Calculated properties

DD-PBE0 on HSE06 geometries predicts that the Cᵢ–S_C complex in 4H-carborundum in P6₃mc, no. 186 (4H polytype, charge +1, spin 1/2, on the hexagonal site of C, about C1 symmetry, nucleus: Si with 3 C at 1.80 to 1.85 Å and 1 S at 2.19 Å, 2.31 Å from the atom with the most spin) has a spin density integrated over the atom's Voronoi cell of 0.044 electrons.